At the PBEsol with spin–orbit coupling level, TaW (space group Cmmm) shows a resistivity at 300 K (a) of 7.0 μΩ cm, a resistivity at 300 K (b) of 6.9 μΩ cm and a resistivity at 300 K (c) of 6.9 μΩ cm.